Computed values

crystal	space group	case	method	remark	magnetization M [Bohr magnetons per atom]
CoCu$_4$	-	film with its surfaces parallel to the (0001) planes, approximately 10 Å thick, {111} in cubic notation, with ruthenium replacing the outermost copper	HSE03	-	0.94
sanguite (KCuCl3)	P21/c	(001) surface, 8.6 Å film	r2SCAN	not the ground state	0.10
Rh$_3$Pt$_7$	-	film with its surfaces parallel to the (100) planes, approximately 14 Å thick, {110} in cubic notation, with ruthenium replacing the outermost platinum	PBEsol	-	0.15
CoTi2S4	C2/m	(010) surface, 5.0 Å film	r2SCAN	-	0.38
Ir$_2$Co$_5$	No. 166	(11$\bar{2}$0) surface, 3.9 Å thick	r2SCAN	-	1.52
LiMnCl$_3$	No. 148	-	r²SCANh	-	1.00
HfZr$_3$Co$_4$Ni$_4$In$_4$	No. 215	-	HSE12s	-	0.50
Ca$_2$FeO$_3$Br	No. 129	-	rVV10	not the ground state	0.60
FeCo$_2$Pt	No. 99	(110) surface, 7.4 Å thick	optB86b-vdW	-	1.64
Zr5RuFe4	P4/mmm	(110) surface, 6.7 Å film	r2SCAN	-	0.53
CoNiCu$_4$	No. 8	(010) surface, 3.7 Å thick	PBEsol	-	0.38
FePtNi2	I-4m2	(100) surface, 7.3 Å film	mTASK	-	1.36